1. bulk LaCl3 (P63/m), etch reaction LaCl3(s) + 2 HCOOH(g) → LaCl(HCOO)2(g) + 2 HCl(g): HSE06-D3(BJ)//r2SCAN+rVV10 (remark: only r2SCAN+rVV10 has a lab check's verdict) total reaction energy per atom removed 3.39 eV
2. 4-atom manganese nucleus on the clean RuAl(110) surface, energetically best mounded or standing shape: DFT-PBEsol shortest intracluster Mn–Mn distance 2.40 angstrom, min. distance to a surface ruthenium atom 2.36 angstrom, net atomic charge summed over the cluster, Bader method 0.43 e, cluster-projected net spin moment, Hirshfeld scheme 6.2 Bohr magnetons, adhesion energy of the cluster to the support, without cluster relaxation energy (positive = attractive) 9.15 eV
3. O vacancy with 2 N in place of 2 O beside it near the interface of orthorhombic HfO2(100) on amorphous SiO2, in o-HfO2, 0.7 Å away from interface 1: DFT-r2SCAN (remark: one site in one model; a metastable level in HSE06; involves a charge at which two N have bonded as N2 or its anion; includes a wider rearrangement of the stack; its depth differs with its charge; the same calculation in HSE06 missed its lab check) Fermi energy, from the orthorhombic HfO2 VBM, at which charge states +6 and +5 are equally stable 0.96 eV
4. ordered Hf0.5Zr0.5O2 (Pc, monoclinic), Fe_Hf, total spin moment of 4 μB in the +2 charge state and 5 μB in the +1 charge state, with a metastable structure in the +1 charge state: DD-r2SCAN (remark: the same atoms are lower as another defect; a lower electronic state was found; the host also self-traps holes; such values missed their lab check) vertical optical ionization energy, hole to the valence band, initial charge state +2 2.14 eV
5. 4H-carborundum (P6_3mc, hexagonal), Sc_Si-F_i pair, 4H polytype, charge +1, spin 1/2, on the quasi-cubic site of Si, about Cs symmetry, nucleus: Sc with 1 F at 1.88 Å, 4 C at 2.06 to 2.20 Å and 3 Si at 2.60 Å, part of the defect, 2.17 Å from the atom with the most spin: DFT-HSE06 spin-up minus spin-down electron count in the atom's Voronoi cell 0.089 electrons, spin-up minus spin-down s occupation in the atom's PAW sphere 0.003 electrons, local p-channel spin population (PAW-sphere projection) 0.028 electrons, d-orbital spin population in the atom's PAW sphere 0.092 electrons
6. H3PO4-mediated Si–N bond cleavage in the SiF3-NHSiH3 cluster model of SiN_x in water, no added explicit waters, c(etchant) = 1 mol dm⁻³, via an associative pathway: ωB97M-V/SMD//B3LYP-D4 (remark: this method missed its lab check; no saddle was found, so a constrained structure stands in for it) G_rel of the 1st TS (forming Si–O bond, 25 °C, zero at separated reactants) 29.2 kJ mol⁻¹
7. alpha-aluminum(III) oxide, Cr_Al, Q = +1, S = 1, ~C1: DFT-HSE06 spin population summed over all Al atoms 0.02 electrons, spin population summed over all Cr atoms 1.95 electrons, spin population summed over all O atoms 0.03 electrons
8. ScF3 (100) facet at its site of sixfold coordination, reaction Sc* + 3 F* + 2 CH3OH(g) → Sc vacancy + ScF(OCH3)2(g) + 2 HF(g) at a top Sc atom (originally bonded to 6 F), 1.62 nm² supercell: HSE06-D3(BJ)//r2SCAN+rVV10 (remark: r2SCAN+rVV10 missed its lab check on which materials etch; includes a rearrangement of the surface; the vacancy's form may be peculiar to r2SCAN+rVV10) total reaction energy per atom removed 6.04 eV
9. gaseous SnH2(NMe2)2, name: bis(dimethylamido)dihydridotin: CCSD(T)//ωB97X-D3(BJ) (remark: not checked against measurements) vertical ionization energy 7.96 eV, AIE 7.30 eV
10. bare Rh(111), surface Rh atom (bonded to 9 Rh, and to C and Ru of the adsorbate; 0.3 Å above the adsorbate-free surface's top heavy atom) beside intact adsorbed RuCp2, coverage 1.01 per nm²: r2SCAN+rVV10 (remark: partly dissociated, with a bond stretched by over 18%; at best metastable, as a reacted form is lower) Rh-Rh bond length (min) 2.67 angstrom, d_max(Rh–Rh) 2.87 angstrom, rhodium–carbon bond distance to the adsorbate 2.13 angstrom, rhodium–ruthenium bond distance to the adsorbate 2.85 angstrom
11. gas-phase protolysis YCp3 + N2H4 → Y(NH2NH)Cp2 + CpH: ωB97M-V//ωB97X-D3(BJ) (remark: this method missed its lab check on activation energies) ΔH‡ (298 K, singlet path, vs. separated reactants) 50.3 kJ mol⁻¹
12. clean (110) facet of GaP, etch step *PH2 + *PH → *P + PH3(g) (PH3 forming from PH2 and a neighbouring PH; once the site has reacted with 3 HF), cell area 1.25 nm²: rev-vdW-DF2//r2SCAN+rVV10 (remark: not checked against measurements; other bonds change too; the initial surface may have a lower form) reaction energy (to the separated products, at the best site found) 1.29 eV